* ordered BaPd2In1.5Ga0.5 [P-4m2]: r2SCAN mean Bader atomic volume of barium 26.5 Å³, mean Bader atomic volume of palladium 25.0 Å³, mean Bader atomic volume of indium 22.4 Å³, mean Bader atomic volume of gallium 20.1 Å³
* NaIBr [C2/m]: r2SCAN+rVV10 5p orbital population per I atom (occupied states) 5.1, DOS-weighted average of E − E_VBM over occupied I 5p states -2.06 eV, 4p orbital population per Br atom (occupied states) 5.7, DOS-weighted average of E − E_VBM over occupied Br 4p states -2.31 eV
* NbV3C2 [Imma]: r2SCAN interband imaginary permittivity ε″ at 0.5 eV 64, interband imaginary permittivity ε″ at 0.75 eV 39, interband imaginary permittivity ε″ at 1 eV 35, interband imaginary permittivity ε″ at 1.25 eV 31, interband imaginary permittivity ε″ at 1.5 eV 27, interband imaginary permittivity ε″ at 2 eV 22
* Rb3Mn2Br4Cl3 [Immm]: r2SCAN+U+rVV10 manganese electric field gradient (Vzz) 1.09 ×10²¹ V/m², EFG asymmetry parameter η at the Mn site 0.33, Mn NQCC (absolute value) 8.71 MHz, highest-frequency Mn NQR line 2.56 MHz
* RbKTcCl6 [P-31c]: r2SCAN+rVV10 magnetic moment per atom 0.00 μB/atom
* Sc8C3O3N [R-3m]: r2SCAN unscreened Drude plasma energy 2.76 eV, minimum unscreened plasma energy over polarizations 2.59 eV, lowest plasmon excitation energy 11.60 eV, opaque-surface solar absorptance α_sol 67 %, T_lum (film thickness 10 nm) 49 %, spectral width of the hyperbolic regime 0.00 eV
* Ba5Sr3 [Cmmm]: r2SCAN (remark: metallic, and in good metals electrons carry most of the heat) Pugh ratio (K/G) 1.51, longitudinal wave speed cL 2.35 km/s, transverse sound velocity 1.40 km/s, average speed of sound 1.55 km/s, Debye temperature TD 117 K, theoretical minimum κL 0.18 W m⁻¹ K⁻¹
* TaVRuAl [F-43m]: r2SCAN average partial charge on tantalum by Bader partitioning 0.75 e, average partial charge on vanadium by Bader partitioning 0.50 e, average partial charge on ruthenium by Bader partitioning -2.47 e, average partial charge on aluminum by Bader partitioning 1.23 e
* MnPd9Bi2 [P4/mmm]: r2SCAN mean Bader atomic volume of manganese 11.3 Å³, mean Bader atomic volume of palladium 16.6 Å³, mean Bader atomic volume of bismuth 18.4 Å³
* CeS2 [P21/c]: r2SCAN Drude plasma energy ħΩ_p 0.20 eV, rms band velocity at the Fermi level 1.42 ×10⁵ m/s, smallest principal plasma frequency 0.14 eV, highest plasma frequency ωp in any direction 0.24 eV, degree of transport spin polarisation 99 %
* Ca2Au3Ga4Ge [P-4m2]: r2SCAN spectral width of the hyperbolic regime 0.00 eV, average interband dielectric loss factor ε″ over the 800–2500 nm band 43
* La2Ru2Ge2B [C2/m]: r2SCAN 4s orbital population per Ge atom (occupied states) 1.4, band center ε_4s − EF of occupied Ge states -8.83 eV, 4p orbital population per Ge atom (occupied states) 2.7, band center ε_4p − EF of occupied Ge states -2.85 eV, 2p orbital population per B atom (occupied states) 2.2, band center ε_2p − EF of occupied B states -2.87 eV